Simulation summary

With binary-encounter-Bethe (BEB) theory on G0W0 levels//ωB97X-D3(BJ), we obtain for gaseous Ru(cod)(CO) (name: carbonyl(1,5-cyclooctadiene)ruthenium) (remark: not checked against measurements) a peak total electron-impact ionization cross section of 33.3 Å² and an electron energy at the peak of the ionization cross section of 72 eV. With r2SCAN, we obtain for an O atom (bonded to 2 In and 1 Ga; 3.52 Å from the defect) at an O vacancy (charge +2; the missing O was bonded to 2 Ga and 1 Zn; nearest metals Ga at 1.8 Å, Zn at 1.9 Å, Ga at 2.7 Å, Ga at 2.7 Å and Ga at 3.4 Å) in amorphous In-Ga-Zn-O (In:Ga:Zn = 2:1:1) (remark: not checked against measurements; a learned potential made the glass; without the cell's charged background, about 0.2 eV higher per unit of positive charge; with the core hole its sign may differ) an initial-state O 1s binding-energy shift (relative to its element's mean in the defect-free film) of -0.01 eV and an initial-state O 1s binding-energy shift (relative to the same atom without the defect) of -0.03 eV. Calculations on an O atom (bonded to 2 Ga and 1 Zn; 2.89 Å from the defect) at an O vacancy holding one H (charge +1; as H on metal; the missing O was bonded to 3 Ga; nearest metals Ga at 1.8 Å, Ga at 1.9 Å, Ga at 2.9 Å, Ga at 3.5 Å and Zn at 3.5 Å) in a-Ga-Zn-O (cation ratio Ga:Zn = 2:1) with HSE06 on r²SCAN geometries (remark: such values missed their lab check; a learned potential made the glass) yield a quadrupole coupling C_Q of ¹⁷O of 5.38 MHz. With r2SCAN, we obtain for an O atom (bonded to 4 Zn; 3.65 Å from the defect) at interstitial H (charge +1; as a hydroxyl; nearest metals Zn at 2.3 Å, Zn at 2.4 Å, Zn at 2.6 Å, Zn at 2.7 Å and Zn at 2.8 Å) in amorphous In-Zn oxide (In:Zn = 1:5) (remark: not checked against measurements; a learned potential made the glass; includes a lasting rearrangement of the glass; without the cell's charged background, about 0.2 eV higher per unit of positive charge; with the core hole its sign may differ) an initial-state O 1s binding-energy shift (relative to its element's mean in the defect-free film) of 0.19 eV and an initial-state O 1s binding-energy shift (relative to the same atom without the defect) of 0.35 eV. With PBEsol ΔSCF on r²SCAN geometries, we obtain for a Si atom (bonded to 3 O at 1.63 to 1.68 Å and 1 N at 1.65 Å; bonded to the added N; 4.6 Å into the amorphous SiO2 from the electrode's outer plane) at N on O's site (4.4 Å into the amorphous SiO2 from the electrode's outer plane) in a stack of Ru(0001)/a-SiO₂/Ru(0001) stack with 1.1 extra O atoms per nm² (remark: atoms' shifts narrowly missed their lab check; one small model of the interface; the frozen core made Si's shifts 12% too large in test molecules) a core-level Si 2p binding-energy shift (relative to the same atom without the defect) of -2.49 eV, an initial-state part of the Si 2p shift (relative to the same atom without the defect) of -1.54 eV and a final-state (screening) part of the Si 2p shift (relative to the same atom without the defect) of -0.95 eV. Calculations on the Cd_Ga-O_P complex in zinc-blende GaP (charge -1, spin 1/2, about C3v symmetry, nucleus: Ga with 4 P at 2.36 to 2.38 Å, 4.0 Å from the atom with the most spin, mean of 6 alike) with DD-PBE0 on HSE06 geometries (remark: this charge is never the stable one; probably depends on the cell's size; the isotropic part lacks core polarization) yield an isotropic ⁶⁹Ga hyperfine coupling a of 115 MHz and an axial ⁶⁹Ga hyperfine coupling b (A∥ = a + 2b) of 2.77 MHz. With HSE06, we obtain for Sb on Y's site in cubic Y2O3 (space group Ia-3) (charge -3, spin 1/2, on the Y site with 6 O at a mean 2.28 Å, about C2 symmetry, nucleus: Y with 6 O at 2.15 to 2.36 Å, 3.67 Å from the atom with the most spin, mean of 2 alike) (remark: this charge is never the stable one) a net spin on the atom (in its Voronoi cell) of 0.005 electrons, a net s spin on the atom (in its PAW sphere) of 0.001 electrons, a net p spin on the atom (in its PAW sphere) of 0.004 electrons, a net d spin on the atom (in its PAW sphere) of 0.006 electrons and a net f spin on the atom (in its PAW sphere) of 0.001 electrons. With ωB97X-D3(BJ), we obtain for gas-phase ligand exchange between ReF₆ and AlH₃ to form ReHF₅ and AlH₂F a Re-F distance (reacting bond in the first reactant) of 1.82 Å, a Re-F Mayer bond order (reacting bond in the first reactant) of 1.07, a Hirshfeld charge on the Re in the first reactant of 0.92 e, a Al-H distance (reacting bond in the second reactant) of 1.59 Å, a Al-H Mayer bond order (reacting bond in the second reactant) of 0.95 and a Hirshfeld charge on the Al in the second reactant of 0.49 e. Calculations on a lone Sn ad-atom directly on ZrN(100), with no layer in between with r²SCAN+rVV10 (remark: this method missed its lab check on barriers; the program warned about an electronic state) yield a hopping diffusion barrier in the easiest direction of 1.468 eV. Calculations on a C atom (in C2H5Zn; bonded to 3 H and C) of reacted ZnEt2 (split into C2H5Zn (on Ga and O) and C2H5 (on Ga)) on β-Ga₂O₃ (010) surface without adsorbates (coverage 0.73 per nm²) with PBEsol ΔSCF on r²SCAN+rVV10 geometries (remark: its lab check passed, but had no case like this; the surface is metastable, as it has a lower form; other products may be lower) yield a core-level C 1s binding energy (from the vacuum level of the adsorbate-free surface, calibrated to one measured line) of 290.55 eV. Calculations on an O atom (bonded to 1 In and 3 Zn; 2.81 Å from the defect) at an O vacancy holding one H (charge -1; as H on metal; the missing O was bonded to 3 In and 1 Zn; nearest metals In at 2.0 Å, In at 2.0 Å, Zn at 2.3 Å, In at 2.5 Å and In at 3.7 Å) in amorphous In-Ga-Zn oxide (In:Ga:Zn = 5:1:3) with r2SCAN (remark: such values missed their lab check; a learned potential made the glass; it may ionize in a larger cell; metals trap two of the electrons, and in HSE06 such forms are almost never as stable as charge +1) yield a quadrupole coupling C_Q of ¹⁷O of 2.66 MHz and a field-gradient asymmetry η of 0.35. Calculations on Cr on Ge's site in diamond-cubic Ge (space group Fd-3m) (at the measured lattice, charge 0, spin 1, about Td symmetry) with PBEsol on HSE06 geometries (remark: may be spin-contaminated) yield a net spin on all the Cr atoms of 2.94 electrons and a net spin on all the Ge atoms of -0.94 electrons. With r2SCAN, we obtain for an O atom (neighbours Ga at 1.78 Å (which has 4 O), Ga at 1.83 Å (6 O); 3.28 Å from the defect) at an O vacancy holding one H (charge +1; as H on metal; the missing O was bonded to 3 Ga; nearest metals Ga at 1.6 Å, Ga at 1.9 Å, Ga at 3.0 Å, Ga at 3.2 Å and Ga at 3.6 Å) in amorphous Ga-Zn oxide (Ga:Zn = 5:1) (remark: not checked against measurements; a learned potential made the glass; includes a lasting rearrangement of the glass; without the cell's charged background, about 0.2 eV higher per unit of positive charge; with the core hole its sign may differ) an initial-state O 1s binding-energy shift (relative to its element's mean in the defect-free film) of -1.22 eV and an initial-state O 1s binding-energy shift (relative to the same atom without the defect) of -1.24 eV. With ωB97M-V/SMD//B3LYP-D4, we obtain for the conversion of Al(OH)₂(OAlCl₂(H₂O))(H₂O) into AlCl₃(H₂O) and Al(OH)₃(H₂O) by reaction with HCl in water (undissociated molecules at 1 mol/L in pure water, no explicit solvent) (remark: checked against only a few measurements) a Gibbs energy of reaction at 25 °C of 11.7 kJ/mol and an electronic energy of reaction of 22.1 kJ/mol. With binary-encounter-Bethe (BEB) theory on G0W0 levels//ωB97X-D3(BJ), we obtain for gaseous Co(CO)2(NO)(SMe2) (name: dicarbonyl(dimethyl sulfide)(nitrosyl)cobalt) (remark: not checked against measurements; spin-contaminated) a total electron-impact ionization cross section at 50 eV of 20.7 Å², a total electron-impact ionization cross section at 70 eV of 22.7 Å², a total electron-impact ionization cross section at 100 eV of 23.0 Å², a total electron-impact ionization cross section at 200 eV of 19.6 Å², a total electron-impact ionization cross section at 500 eV of 12.3 Å² and a total electron-impact ionization cross section at 1000 eV of 7.71 Å². Calculations on gaseous FeF2(CO) (name: carbonyldifluoroiron) with binary-encounter-Bethe (BEB) theory on G0W0 levels//ωB97X-D3(BJ) (remark: not checked against measurements) yield an electron-impact ionization rate coefficient (Maxwellian electrons, kT = 2 eV) of 7.2e-17 m³/s, an electron-impact ionization rate coefficient (Maxwellian electrons, kT = 3 eV) of 7.8e-16 m³/s, an electron-impact ionization rate coefficient (Maxwellian electrons, kT = 5 eV) of 6.6e-15 m³/s and an electron-impact ionization rate coefficient (Maxwellian electrons, kT = 10 eV) of 4.3e-14 m³/s.